Simulation summary

Within MACE-MPA-0+D3(BJ) (machine-learned potential), rhombohedral La6IrO12 in R-3 (+0.8% uniaxial strain along [0001]) is found to have a strain energy per atom of 0.431 meV/atom and an axial stress under uniaxial loading (tensile positive) of 1.070 GPa. tetragonal YScV2O8 in I-4 (+1.5% biaxial strain in the (001) plane, other dimensions held) was studied in DFT-LDA, where its strain energy per atom equals 6.403 meV/atom and its mean in-plane normal stress in the tension-positive convention equals 6.181 GPa. monoclinic PbSnTeSe in P21/m (+3.6% shear strain between [100] and [010]) was studied in rVV10, where its strain energy per atom equals 3.655 meV/atom and its shearing stress equals 0.994 GPa. Within CHGNet 0.3.0 (machine-learned potential), RbO2Cl in Cmcm (+5.4% shear strain between [001] and [100]) is found to have a strain energy per atom of 1.405 meV/atom and a shearing stress of 0.345 GPa. trigonal ScInGaN3 in P3m1 (+0.75% uniaxial strain along [0001]) was studied in r2SCAN meta-GGA, where its strain energy per atom equals 0.695 meV/atom and its axial stress under uniaxial loading (tensile positive) equals 2.883 GPa. Within DFT (PBEsol), tetragonal Cs2SnCl2I2 in I4/mmm (+1.6% biaxial strain in the (100) plane, other dimensions held) is found to have a strain energy per atom of 2.126 meV/atom and a mean in-plane normal stress in the tension-positive convention of 0.535 GPa. monoclinic Cs2BaCaZnSe4 in Cm (+1% biaxial strain in the (010) plane) was studied in DFT (PBEsol), where its strain energy per atom equals 0.626 meV/atom and its mean in-plane normal stress in the tension-positive convention equals 0.281 GPa. zinc blende ZnS in F-43m (+2.25% shear strain between [110] and [001]) was studied in DFT-LDA, where its strain energy per atom equals 1.528 meV/atom and its shearing stress equals 1.158 GPa. tetragonal FePd2Cu in P4/mmm (-1.5% uniaxial strain along [001]) was studied in EAM (force field), where its strain energy per atom equals 0.452 meV/atom and its axial stress under uniaxial loading (tensile positive) equals -0.677 GPa. Within r2SCAN meta-GGA, rock-salt CdS in Fm-3m (+4.5% uniaxial strain along [001]) is found to have a strain energy per atom of 11.28 meV/atom and an axial stress under uniaxial loading (tensile positive) of 3.697 GPa. Within r2SCAN meta-GGA, orthorhombic YScN2 in Pmmn (+1.5% biaxial strain in the (001) plane) is found to have a strain energy per atom of 7.238 meV/atom and a mean in-plane normal stress in the tension-positive convention of 6.049 GPa. rhombohedral ordered Rb0.8K0.2H in R-3m (-3% biaxial strain in the (0001) plane) was studied in r2SCAN meta-GGA, where its strain energy per atom equals 3.860 meV/atom and its mean in-plane normal stress in the tension-positive convention equals -0.821 GPa. Within DFT (PBEsol), cubic double perovskite Sr2AlNbO6 (+2% biaxial strain in the (001) plane) is found to have a strain energy per atom of 9.162 meV/atom and a mean in-plane normal stress in the tension-positive convention of 6.292 GPa. Within MACE-MPA-0 (machine-learned potential), tetragonal Sc6CuAuIn4 in I4/mmm (+1.5% biaxial strain in the (001) plane) is found to have a strain energy per atom of 1.423 meV/atom and a mean in-plane normal stress in the tension-positive convention of 0.688 GPa. orthorhombic ordered Mg0.5Zn0.5Te in Pmc21 (-1.2% biaxial strain in the (100) plane) was studied in CHGNet 0.3.0 (machine-learned potential), where its strain energy per atom equals 1.202 meV/atom and its mean in-plane normal stress in the tension-positive convention equals -0.485 GPa. orthorhombic BeHg3S2Se2 in Fmm2 (-2% biaxial strain in the (001) plane) was studied in vdW-DF-cx, where its strain energy per atom equals 3.498 meV/atom and its mean in-plane normal stress in the tension-positive convention equals -1.156 GPa. Within DFT-LDA, cubic TaMnIrAl in F-43m (+1.5% uniaxial strain along [111], other dimensions held) is found to have a strain energy per atom of 4.052 meV/atom and an axial stress under uniaxial loading (tensile positive) of 6.263 GPa. Within r2SCAN meta-GGA, Mg2SnSiN4 in I-42m (-1.5% uniaxial strain along [100]) is found to have a strain energy per atom of 0.964 meV/atom and an axial stress under uniaxial loading (tensile positive) of -1.660 GPa. Within r2SCAN meta-GGA, MgCdZn2S4 in I-42m (+1.5% uniaxial strain along [110]) is found to have a strain energy per atom of 1.097 meV/atom and an axial stress under uniaxial loading (tensile positive) of 1.075 GPa. 3R-WS2 in R3m (-1.6% uniaxial strain along [1-100]) was studied in r²SCAN+D3(BJ), where its strain energy per atom equals 3.570 meV/atom and its axial stress under uniaxial loading (tensile positive) equals -4.014 GPa. CdHg4Se3Te2 in Imm2 (+1.6% biaxial strain in the (001) plane) was studied in HSE06 hybrid DFT, where its strain energy per atom equals 2.236 meV/atom and its mean in-plane normal stress in the tension-positive convention equals 0.701 GPa. Within DFT-LDA, scheelite-type CaMoO4 in I41/a (+2% biaxial strain in the (001) plane, other dimensions held) is found to have a strain energy per atom of 6.887 meV/atom and a mean in-plane normal stress in the tension-positive convention of 4.240 GPa. Mg2STe in R3m (+4.5% shear strain between [1-100] and [0001]) was studied in DFT (PBEsol), where its strain energy per atom equals 1.875 meV/atom and its shearing stress equals 0.492 GPa. Within DFT-LDA, wurtzite GaP in P63mc (-1.5% biaxial strain in the (11-20) plane) is found to have a strain energy per atom of 5.538 meV/atom and a mean in-plane normal stress in the tension-positive convention of -2.947 GPa.